DFT results

We ran LAK on r²SCAN geometries on an O atom (bonded to 1 In, 1 Ga and 2 Zn; 2.70 Å from the defect) at an O vacancy holding one H (charge +1; as H on metal; the missing O was bonded to 1 In and 2 Zn; nearest metals Zn at 2.0 Å, In at 2.1 Å, Zn at 2.3 Å, Ga at 2.8 Å and Ga at 3.0 Å) in amorphous form of InGaZnO4 (remark: such values missed their lab check; a learned potential made the glass) and found that its ¹⁷O quadrupolar coupling constant C_Q is -2.75 MHz.